DFT results

Compound & Space group & System & Method & Remark & Result \\
\hline
monoclinic CrMoSe$_6$ & Pm, No. 6 & - & r²SCAN & doubtful & electronic DOS in a window of about ±0.2 eV centered on the Fermi energy 0.183 states/eV per atom \\
Cs2PNO6 & Pm & -2% biaxial strain in the (100) plane & PBE0@PBE & - & theoretical E$_g$ 5.91 eV \\